According to HSE06, BaAl2Si2O8 (space group P21/c) has a computed band gap of 6.7 eV. At the r2SCAN level, Ga₃LiAs₂S₂ (space group P4̄m2, tetragonal) shows a crystallographic density Dx of 4.18 g/cm³ and a cohesive energy of 3.51 eV per atom. According to r2SCAN, MgSc2HfSe6 (space group R3) has a formation energy of -1.7 eV per atom. According to r2SCAN, Bi₂TaTi₅ (space group P4/mmm, tetragonal) has a formation energy of -0.1 eV per atom. According to r2SCAN, the (100) surface of Cs15NaPd8I16Cl32 (space group C2) has a surface energy of 0.2 J/m². According to r2SCAN, MgLi₂SiSe₄ (space group I4̄, tetragonal) has a formation energy of -1.1 eV per atom. At the HSEsol level, Ba₅Sr₂O₉ (space group I4/mmm, tetragonal) shows a computed band gap of 3.1 eV. At the r2SCAN level, Zn₃Be₁₄Cu₆Sc₆ (0001) (space group R3̄m, rhombohedral) shows a surface energy of 1.9 J/m².